diffusion of the interstitial F along the Σ3 (111)[1-10] symmetric tilt grain boundary in CsCl-type NiAl / RPBE (remark: not checked against measurements; some host atoms leave their sites in the lowest form) / defect segregation energy with respect to bulk NiAl (negative = bound) -1.50 eV